DFT results

Compound & Symmetry & System & Theory & Remark & Defect formation energy [eV] \\
\hline
In₃GaAl₃As₇ & Imm2 & neutral vacancy on the As sublattice (site 2 of 7), 28-atom cell, from the pure elements & PBEsol & - & 3.5 \\
Pt₄Ag & R3̄m & neutral vacancy on the Pt sublattice (next to 3 Ag and 9 Pt), 35-atom cell, Ag-rich & PET-OMat-S (machine-learned potential) & - & 1.2 \\
BaCu₂GaSe₄ & I4̄2m & neutral antisite Ga on the Se sublattice, 32-atom cell, from the pure elements & PBEsol & - & 1.6 \\
La₂TaNbO₈ & C2 & neutral Ar at an interstitial site, 24-atom cell, from the pure elements & rSCAN & doubtful: it includes the strain energy of another functional's geometry & 4.5 \\
Ca₃Ir₄Ge₄ & I4̄3m & neutral B at an interstitial site, 33-atom cell, from the pure elements & PET-OMat-S (machine-learned potential) & - & 1.1 \\
Na₈Cu₅O₁₀ & Cm & neutral vacancy on the Cu sublattice (site 2 of 3), 46-atom cell, from the pure elements & PBEsol & - & 0.6 \\
TlSbSe₂ & P1 & neutral antisite Sb on the Se sublattice (site 1 of 4), 32-atom cell, from the pure elements & PET-MAD-S 1.6 (machine-learned potential) & - & 1.5 \\
Y₆PdBi₂ & P31m & neutral vacancy on the Y sublattice (11-fold site), 27-atom cell, from the pure elements & PBEsol & - & 1.9 \\
Sc2Ti2BiSb & I4mm & neutral Sb-on-Ti antisite, 30-atom cell, from the pure elements & PBEsol & - & 0.6 \\
Cu₄CrSe₄ & I4̄2m & neutral antisite Cu on the Cr sublattice, 36-atom cell, from the pure elements & r²SCAN & - & 1.0 \\
YSO & Cmce & neutral vacancy on the Y sublattice, 36-atom cell, from the pure elements & r2SCAN+D3(BJ)-ATM & - & 10.6 \\
Ru4Al3B2 & P4/mmm & neutral B vacancy, 36-atom cell, from the pure elements & PBEsol & - & 1.8 \\
V₄GeSiN₂ & P6̄m2 & neutral He at an interstitial site, 32-atom cell, from the pure elements & PET-MAD-S 1.6 (machine-learned potential) & - & 4.2 \\
ScOBr & - & neutral vacancy on the O sublattice in a sheet, 24-atom cell, from the pure elements & SevenNet-0 (machine-learned potential) & - & 6.6 \\
SrSnSeTe & Pmm2 & neutral antisite Sn on the Sr sublattice, 32-atom cell, from the pure elements & PBEsol & - & 3.2 \\
Rh₅PdSe₈ & I4̄m2 & neutral antisite Se on the Rh sublattice (4-fold site), 28-atom cell, from the pure elements & r²SCAN & - & 1.7 \\